{"compound": "monoclinic HfO2(010) between TiN(001) electrodes with 7.5 more O per nm²", "system": "O atom (bonded to 1 H at 0.99 Å, 1 Ti at 2.04 Å and 2 Hf at 2.25 to 2.51 Å; bonded to the added H; 2.2 Å into the monoclinic HfO2(010) from the electrode's outer plane) at interstitial H (2.1 Å into the monoclinic HfO2(010) from the electrode's outer plane) in a stack", "method": "r2SCAN ΔSCF", "remark": "atoms' shifts narrowly missed their lab check; one small model of the interface", "core-level O 1s binding-energy shift (relative to the same atom without the defect) [eV]": 1.60}
{"compound": "*Mo(CH2CHCHCH2)3 → *Mo(CH2CHCHCH2)2(CH2CHCCH2) + *H on Mo(110) predosed with oxygen to 11.4 atoms nm⁻²", "system": "in-plane cell area 1.75 nm²", "method": "r2SCAN+rVV10//rev-vdW-DF2", "remark": "the same calculation in rev-vdW-DF2 missed its lab check on clean surfaces' barriers; the layer has a lower arrangement that the search missed; the barrier may be far too high, as the path may not begin at the reactant's lowest pose; the layer rearranges into a higher form than its reference, and a lower one may exist", "activation barrier from the adsorbed reactant [eV]": 1.44}
{"compound": "interstitial O near the interface of amorphous HfO2 on amorphous SiO2", "system": "5.3 Å into the amorphous HfO2 from interface 1, bonded to 2 O at charge +2, bonded to 3 Hf at charge -2, Fermi level at the VBM of amorphous HfO2, against O2 molecules", "method": "r2SCAN", "remark": "one site in one model; not checked against measurements", "formation energy (charge +2) [eV]": 0.17, "formation energy (charge +1) [eV]": 0.69, "formation energy (charge -1) [eV]": 2.26}
{"compound": "hydroxylated α-Al2O3(0001) (15.3 bridging OH/nm²)", "system": "Al atom (in C4H13AlNO; bonded to H, O and N, and to 3 O of the surface) of the adsorbed product of the step O-AlH2(NEtMe2)* + H2O → O-AlH(OH)(NEtMe2)* + H2 (earlier: AlH3(NEtMe2) binds at O-H and loses H as H2), adsorbate coverage of 0.73 per nm²", "method": "HSE06 ΔSCF on r2SCAN+rVV10 geometries", "remark": "its lab check passed, but had no case like this; the product may have lower forms", "core-level Al 2p3/2 binding-energy shift (relative to the substrate's own line) [eV]": -0.11}
{"compound": "reaction Al(CH3CH(CH2)CH3)2(Me-amd)* → Al(CH3CH(CH2)CH3)(Me-amd)* + CH3CH(CH2)CH3* on Al-terminated NiAl(100)", "system": "Me-amd: N,N'-dimethylacetamidinate", "method": "harmonic transition-state theory on optB88-vdW//rev-vdW-DF2", "remark": "the same calculation in rev-vdW-DF2 missed its lab check on barriers; the saddle is mainly another motion than the bond's breaking", "log10 of the forward rate constant in s⁻¹ (200 °C)": 11.3, "log10 of the forward rate constant in s⁻¹ (300 °C)": 11.6, "log10 of the forward rate constant in s⁻¹ (400 °C)": 11.7, "log10 of the backward rate constant in s⁻¹ (300 °C, per site at unit coverages)": 2.7, "log10 of the reaction probability per collision from the gas (300 °C)": 0.0}
{"compound": "O dangling bond (backed by three Hf) with F in place of the O near the interface of amorphous HfO2 on monolayer WS2", "system": "depth in a-HfO2 = 1.5 Å, relative to interface 2", "method": "r2SCAN+rVV10", "remark": "one site in one model; not checked against measurements", "passivation reaction energy (negative if exothermic) exchanging atoms with F2 molecules and O2 molecules (Fermi level at mid-gap of monolayer WS2) [eV]": -2.34}
{"compound": "amorphous InGaZnO_x (In/Ga/Zn molar ratio 3/1/1)", "system": "O atom (bonded to 2 In, 1 Ga and 1 Zn; 3.40 Å from the defect) at an O vacancy (charge 0; the missing O was bonded to 2 In and 2 Zn; nearest metals Zn at 1.4 Å, Zn at 1.5 Å, In at 2.4 Å, In at 2.6 Å and Zn at 3.6 Å)", "method": "HSE06 on r2SCAN geometries", "remark": "such values missed their lab check; a learned potential made the glass", "quadrupole coupling C_Q of ¹⁷O [MHz]": 3.26}
{"compound": "zinc blende ZnS", "space_group": "F-43m", "system": "P at the S position, net magnetization 1 μB (q = 0), 0 μB (q = -1)", "method": "DD-r2SCAN", "mass-weighted displacement ΔQ between the charge states (0/-1) [amu^½ Å]": 2.58, "largest displacement of an atom between the charge states (0/-1) [Å]": 0.19}
{"compound": "ordered In0.5Al0.5P", "space_group": "P-4m2", "system": "C at the In position, each chemical potential set to the energy per atom of the pure element", "method": "HSE06", "remark": "not checked against measurements", "formation energy with Fermi level in mid gap [eV]": 4.79, "most stable charge with Fermi level in mid gap [e]": 1, "formation energy with Fermi level at valence band top (charge +1) [eV]": 3.66, "formation energy with Fermi level at valence band top (charge 0) [eV]": 5.06, "formation energy with Fermi level at valence band top (charge -1) [eV]": 6.57}
{"compound": "elementary step Al(N(CH3)2)Cl2* → N(CH3)2* + AlCl2* on Ni2Al3(10-11) with Al termination", "method": "RPBE//rev-vdW-DF2", "activation barrier from the adsorbed reactant [eV]": 0.93, "energy of the transition state relative to the gas-phase reactant [eV]": -0.86}
{"compound": "RuTi", "space_group": "Pm-3m", "system": "vacancy-mediated Ca diffusion, at a Ti lattice site with a paired Ti vacancy, rich limits bounded by the pure elements or by spontaneously forming vacancies, no competing compounds included", "method": "RPBE on r2SCAN geometries", "remark": "the same calculation in r2SCAN missed its lab check; may not be converged with the cell's size; an upper bound; diffusion in real samples may be far faster", "activation energy of diffusion with equilibrium vacancies (Ru-rich) [eV]": 4.33, "activation energy of diffusion with equilibrium vacancies (Ti-rich) [eV]": 5.81}
{"compound": "ZnO (zinc monoxide)", "system": "Pt at the Zn position, overall spin moment 0 μB when the defect charge is 0, 1 μB when it is -1, metastable arrangement when it is 0", "method": "HSE06", "remark": "from an extrapolated curve; such barriers missed their lab check, and real ones can be far lower", "Marcus capture barrier (electron capture at charge 0) [eV]": 0.10, "Marcus capture barrier (hole capture at charge -1) [eV]": 0.55}